Simulation summary

| compound | space group | theory | result |
|---|---|---|---|
| YGa2N3 | Cm | PET-OMAD-S (machine-learned potential) | mean atomic volume 13 Å³/atom |
| Mg3ZnO4 | R-3m | AM05 | formation enthalpy -2.4 eV atom⁻¹ |